{"compound": "am-InGaZnO4", "system": "O atom (bonded to 3 In and 1 Ga; 2.56 Å from the defect) at interstitial H (charge -1; as H on metal; nearest metals In at 1.8 Å, In at 1.8 Å, Ga at 2.7 Å, Ga at 3.1 Å and In at 3.2 Å)", "method": "LAK on r²SCAN geometries", "remark": "such values missed their lab check; a learned potential made the glass; usually not the lowest form at this charge; the sign means little, as η is near 1", "quadrupole coupling C_Q of ¹⁷O [MHz]": 2.51}